First-principles data

Within r²SCAN, a Ga atom (bonded to 4 O; 3.64 Å from the defect) at an O vacancy holding two H (charge +2; as one H on metal and a hydroxyl; the missing O was bonded to 2 In and 2 Ga; nearest metals Ga at 1.8 Å, In at 2.0 Å, Ga at 2.4 Å, In at 2.6 Å and In at 3.7 Å) in a-InGaZnO4 cooled at a rate of 270 × 10¹² K/s (remark: such values missed their lab check; a learned potential made the glass) is found to have a ⁷¹Ga NMR quadrupolar coupling parameter C_Q of -18.2 MHz and an electric field gradient asymmetry parameter of 0.26. H2 adsorbed on amorphous MoO3, OH coverage 4.1 nm⁻² (native MoOx model) (1.46 nm² cell) was studied in ωB97M-V//r2SCAN+rVV10 (remark: not checked against measurements; one patch of a glass that a learned potential made), where its adsorption energy for molecular (undissociated) adsorption, negative if favourable equals -0.12 eV. Within HISS, an O vacancy near the interface of SiO2 deposited on the polar faces of GaN (5.9 Å into the amorphous SiO2 from interface 2, the N face, (000-1), of GaN against SiO2, at a site bonded to 2 Si, Fermi level at the VBM of GaN, against O2 molecules) (remark: one site in one model; not checked against measurements) is found to have a formation energy of the defect with charge q = 0 of 6.08 eV. A neutral B atom on Ge's site in Cl-covered Ge(001)-2×1 (1.28 nm² cell) was studied in r2SCAN+rVV10, where its mean distance from boron in the sixth atomic layer to its bonded host neighbours equals 2.15 Å, its mean length of the B atom's bonds to the host (in the ninth atomic layer) equals 2.14 Å and its mean length of the B atom's bonds to the host (in the top atomic layer, without that site's Cl) equals 2.08 Å.